First-principles data

Ag3Br4Cu (space group #166) was studied in GFN1-xTB (tight binding), where its G_VRH equals 11.61 GPa, its E_VRH equals 32.65 GPa, its C11 equals 70.34 GPa, its C12 equals 45.52 GPa and its C13 equals 54.65 GPa.